Calculated properties

Calculations on single HF molecule + free-standing graphene with a 6-atom, single-hexagon pore with HSE06-D3(BJ) on r2SCAN+rVV10 geometries (remark: r2SCAN+rVV10 missed its lab check on the few such cases measured; the molecule can also react with the sheet) yield an adsorption energy (in its physisorption well, negative if bound) of -0.192 eV.

Calculations on an O atom (bonded to 2 Ga and 2 Zn; to 2 Ga and 1 Zn without the defect; 3.67 Å from the defect) at interstitial H (charge -1; as H on metal; nearest metals Ga at 1.7 Å, Zn at 1.7 Å, Ga at 2.6 Å, Zn at 2.9 Å and Zn at 3.3 Å) in amorphous gallium zinc oxide with an atomic Ga:Zn ratio of 1:2 with LAK on r2SCAN geometries (remark: such values missed their lab check; a learned potential made the glass; usually not the lowest form at this charge) yield a quadrupole coupling C_Q of ¹⁷O of -2.56 MHz.

With optB86b-vdW, we obtain for a bilayer of HfSSe (Se-Hf-S from the bottom) on ZrS2 in AbC BaC stacking (sites lettered from the bottom, anions in capitals, strained to a common lattice) (remark: not checked against measurements) a valence band maximum relative to the vacuum above of -5.860 eV and a conduction band minimum relative to the vacuum above of -5.483 eV.

Calculations on HI* dissociation into H* and I* on PF3-covered Ru(0001) (PF3 coverage 2.9 nm⁻²) (1.02 nm² cell) with optB88-vdW//rev-vdW-DF2 (remark: the same calculation in rev-vdW-DF2 missed its lab check on clean surfaces' barriers; the saddle is mainly another motion than the bond's breaking) yield an activation barrier from the adsorbed reactant of 0.04 eV and a reverse activation barrier from the separately adsorbed products of 2.12 eV.

Calculations on the gas-phase protolysis RhClF5 + HCl → RhCl2F4 + HF with transition-state theory with Eckart tunneling on ωB97M-V//ωB97X-D3(BJ) (remark: this method missed its lab check on rates; in ωB97M-V at 300 °C it's limited by collisions, so only an upper bound; overstated, as the saddle lies below the reactants; another path may be far faster) yield a log10 of the rate constant in cm³ molecule⁻¹ s⁻¹ (100 °C, high-pressure limit) of -9.4, a log10 of the rate constant in cm³ molecule⁻¹ s⁻¹ (200 °C, high-pressure limit) of -9.4, a log10 of the rate constant in cm³ molecule⁻¹ s⁻¹ (300 °C, high-pressure limit) of -9.5 and a log10 of the rate constant in cm³ molecule⁻¹ s⁻¹ (400 °C, high-pressure limit) of -9.7.

Calculations on a parallel bilayer of GeI2 in AbC AbC stacking (sites lettered from the bottom, anions in capitals) with r2SCAN+rVV10 (remark: not checked against measurements) yield a valence band maximum relative to the vacuum above (at 0.24 of the way from Γ to K) of -5.970 eV, a share of the valence band maximum on layer 1 from the bottom of 50 %, a share of the valence band maximum on layer 2 from the bottom of 50 %, a conduction band minimum relative to the vacuum above (at Γ) of -3.653 eV, a share of the conduction band minimum on layer 1 from the bottom of 50 % and a share of the conduction band minimum on layer 2 from the bottom of 50 %.

Calculations on Ru at the coincidence interface of Rh(111) with Ti(0001) (one solute atom per 1.00 nm², matched at 16:13 surface cells, rotated by 13.9°, Ti strained by 1.6% and 1.6%) with r2SCAN (remark: this method missed its lab check; an idealized interface, with no sites tried inside the Ti; a lower structure may exist; the conductor would break within itself first) yield a Rice-Wang change in the work of separation per solute atom (negative if embrittling) (solute on the Rh fracture surface) of -0.23 eV and a change in the work of separation per area (solute on the Rh fracture surface) of -0.04 J/m².

Calculations on an O atom (in C6MoO6; bonded to C, and to 3 Ta of the surface; one of 2 alike) of reacted Mo(CO)6 (split into C5MoO5 (on Ta) and CO (on Ta)) on bare θ-TaN(0001), ending in Ta (coverage 1.12 per nm²) with PBEsol ΔSCF on r2SCAN+rVV10 geometries (remark: not checked against measurements; the surface is metastable, as it has a lower form; other products may be lower) yield a core-level O 1s binding-energy shift (relative to O bonded to C in gaseous hexacarbonylmolybdenum, after adding the adsorbate-free surface's work function) of -1.92 eV.